compound, symmetry, case, functional, remark, energy of substitution [eV]
At4Au2Zn, P-42m, "copper atom occupying a zinc lattice site (Cu_Zn), 1 in 4", PET-MAD-S 1.6 (machine-learned potential), -, 0.86
F5LiTl4, I4/m, "oxygen atom occupying a fluorine lattice site (O_F) (2-fold site), 1 in 15", DFT-r2SCAN, doubtful: it includes the strain energy of another functional's geometry, 3.85
Ba2OsInO6, Fm-3m, "La substituting for Ba, 1 in 8", DFT-r2SCAN, not the ground state; doubtful: two programs disagree under PBEsol, -0.76
HfSe8Ta2Zr, Cm, "iodine atom occupying a selenium lattice site (I_Se) (site 6 of 8), 1 in 16", DFT-HSE06, doubtful: it includes the strain energy of another functional's geometry, 0.32
InNi5Te, P4/mmm, "iodine atom occupying a tellurium lattice site (I_Te), 1 in 4", rev-vdW-DF2, doubtful: it includes the strain energy of another functional's geometry, 1.08
AuCoIr2La6, R3, "ruthenium atom occupying an iridium lattice site (Ru_Ir) (next to 1 Au and 6 La), 1 in 6", SevenNet-l3i5 (machine-learned potential), -, 1.11
MoSi2-type Ti2Pd, I4/mmm, "Zr substituting for Ti, 1 in 18", SOGGA, doubtful: it includes the strain energy of another functional's geometry, 0.21
o-hafnium dioxide, Pca2_1, "tungsten atom occupying a hafnium lattice site (W_Hf), 1 in 8", DFT-r2SCAN, doubtful, 6.28
La2O5Pd2, P4_2/m, "indium atom occupying a palladium lattice site (In_Pd), 1 in 8", DFT-HSE06, -, 0.02
HfTi5N4O6, Cm, "Si substituting for N (site 1 of 4), 1 in 12", r2SCAN+D3(BJ)-ATM, -, 6.12
B3Ru2, P6_3/mmc, "bromine atom occupying a boron lattice site (Br_B) (6-fold site), 1 in 24", DFT-HSE06, -, 7.81
AgAl5, P4/mmm, "gallium atom occupying an aluminum lattice site (Ga_Al) (site 1 of 3), 1 in 20", MACE-MPA-0 (machine-learned potential), -, 0.04
LN-type zinc metatitanate, -, "calcium atom occupying a titanium lattice site (Ca_Ti), 1 in 8", MACE-MPA-0 (machine-learned potential), -, 4.09
As5BGa2In2, Cm, "nitrogen atom occupying an arsenic lattice site (N_As) (site 2 of 5), 1 in 15", vdW-DF3-opt1, doubtful: it includes the strain energy of another functional's geometry, 0.34
CsNaSe, P4/nmm, "cadmium atom occupying a sodium lattice site (Cd_Na), 1 in 8", DFT-r2SCAN, -, 2.11
W5MoIr5Cu, Pm, "Re substituting for W (site 5 of 5), 1 in 10", DFT-PBEsol, -, -0.07
C4MoSiTi2, P3m1, "antimony atom occupying a silicon lattice site (Sb_Si) (site 1 of 2), 1 in 6", DFT-r2SCAN, -, 2.09
Br2Cl2CuRb2, P2_1/c, "gallium atom occupying a copper lattice site (Ga_Cu), 1 in 4", DFT-r2SCAN, doubtful: it includes the strain energy of another functional's geometry, -2.62
AlCa2O6Ta, P2_1/c, "sulfur atom occupying an oxygen lattice site (S_O) (site 1 of 3), 1 in 24", r2SCAN+D3(BJ), -, 4.90
LaLuO3, Pnma, "Ba substituting for La, 1 in 8", DFT-HSE06, "doubtful: the run may have ended in a false, metastable or unconverged electronic or spin state", 5.00
Pt2RuTa, P4/mmm, "molybdenum atom occupying a tantalum lattice site (Mo_Ta), 1 in 8", DFT-HSE06, -, 2.43
TaMoS3Se, Cm, "Cl substituting for S (site 1 of 3), 1 in 18", DFT-r2SCAN, doubtful: it includes the strain energy of another functional's geometry, -0.51
Cd5Se5TeZn, Pmm2, "thallium atom occupying a cadmium lattice site (Tl_Cd) (site 5 of 5), 1 in 10", DFT (LDA), doubtful: it includes the strain energy of another functional's geometry, 1.13
Cr3Si-type NiV3, -, "indium atom occupying a nickel lattice site (In_Ni), 1 in 8", DFT-PBEsol, -, 1.71
RhCu2In, P4/mmm, "Hg substituting for In, 1 in 8", r2SCAN+SOC, doubtful: it includes the strain energy of another functional's geometry, 0.72
B11 AuTi, P4/nmm, "aluminum atom occupying a titanium lattice site (Al_Ti), 1 in 16", r2SCAN+rVV10, -, 0.29
TaB2, P-3m1, "Re substituting for Ta, 1 in 18", DFT-PBEsol, -, 2.78
Ag2FeGeSe4, Pm, "Al substituting for Ge, 1 in 4", DFT (LDA), doubtful: it includes the strain energy of another functional's geometry, -1.81
Ca2CuO3 (dicalcium cuprate), Immm, "lithium atom occupying a copper lattice site (Li_Cu), 1 in 5", MACE-MPA-0 (machine-learned potential), -, -1.71
SbTe5, P2/m, "In substituting for Sb, 1 in 4", DFT-PBEsol, -, -0.39
CoHfSi, Pnma, "aluminum atom occupying a cobalt lattice site (Al_Co), 1 in 8", DFT-HSE06, -, 0.29
Al5MoRhW, P4/mmm, "cadmium atom occupying an aluminum lattice site (Cd_Al) (next to 6 Al, 2 Mo, 2 Rh and 2 W), 1 in 20", DFT-HSE06, -, 1.69